Calculated properties

With DFT-PBEsol, we obtain for Ti4Co7Ge6 (space group Im-3m) (at 2 GPa) (remark: doubtful) a density of states within about 0.4 eV of the Fermi energy of 0.613 states/eV per atom.
Calculations on ordered Cs0.5Rb0.5Cl (space group P-3m1, no. 164) (+3% biaxial strain in the (0001) plane) with DFT (LDA) yield an E(ε) − E(0) of 5.227 meV/atom and an average in-plane stress (tensile positive) of 0.792 GPa.
With DFT-PBEsol, we obtain for barium titanium oxide (space group Cmcm, no. 63) (at 4 GPa) a G_VRH of 92.94 GPa, a Young's modulus E in the Hill approximation of 236.8 GPa and a H − H(Pm-3m) of 231.1 meV/atom. Experiment gives BaTiO3 (P4mm) at ambient pressure a shear modulus of 38 GPa (ceramic, 298 K, about 99% dense, ultrasonic) and a Young's modulus of 110 GPa (ceramic, poled).
With DFT (LDA), we obtain for HfZrNi2Sn2 (space group R3m) a unit-cell parameter a of 4.236 Å, a unit cell dimension c of 20.75 Å, a density of 9.649 g/cm³, a mean NN distance of 2.586 Å, a shortest Ni–neighbor distance in the first coordination shell of 2.578 Å and a maximum first-shell Ni–neighbour separation r_max of 2.611 Å.
Calculations on ilmenite zinc metastannate with PET-MAD-S 1.6 (machine-learned potential) yield an elastic stiffness c44 of 36.01 GPa.
Calculations on monoclinic silver(I) carbonate (+1.5% biaxial strain in the (100) plane) with PET-OMAD-S+D3(BJ) (machine-learned potential) yield a wavenumber of the lowest-lying optical phonon at the Brillouin zone centre (negative if imaginary) of 19.13 1/cm.
Calculations on CdI2-type germanium(IV) sulfide with GW (G0W0 from PBE) yield a calculated band gap of 1.3 eV. Measurements on GeS2 (amorphous) find an optical gap of 3.07 eV.
Calculations on the Fe-Pt-Ni compound FePt2Ni9 (space group P4/mmm, no. 123) (+3% biaxial strain in the (110) plane, other dimensions held) with DFT-PBE yield a density of states within about 0.4 eV of the Fermi energy of 1.268 states/eV per atom, a spin polarization ratio near the Fermi energy of -58.85 % and a maximum local spin moment of 2.890 Bohr magnetons.